Q: What does PBEsol give for tetragonal Pu₂SOF₂ [P4̄m2, #115] (P4̄m2-ordered, unlike-pair fraction 33%)?
A: The net magnetic moment is 1.67 μB per atom.

Q: What does SCAN give for MgIn2SnAs4 [C2] (remark: doubtful: it includes the strain energy of another functional's geometry)?
A: The energy relative to the I-42m order is 4.328 meV/atom.

Task: estimate the PBEsol result for orthorhombic Sn₄SiGe₃ [Pmm2, #25].
Answer: formation energy 0.09 eV per atom

Task: estimate the r²SCAN result for hexagonal PdUGe [P6̄2m, #189].
Answer: net magnetic moment 0.98 μB per atom

Q: What does HSE06 give for rhombohedral Ga₃In₂As₂Sb₃ [R3m, #160] ((0001)-plane biaxial strain: +0.8%)?
A: The theoretical band gap is 0.00 eV.

Task: estimate the rVV10 result for triclinic C₈H₂₄Cl₂AuN₄O₈ [P1̄, #2].
Answer: density of states within about 0.4 eV of the Fermi level 0.060 states/eV per atom

Task: estimate the PET-OMat-S (machine-learned potential) result for LaY2ScP4 [P2/m].
Answer: volume 23.1 Å³ per atom

Task: estimate the rVV10 result for monoclinic SbSeCl [Cm, #8].
Answer: volume 28.8 Å³ per atom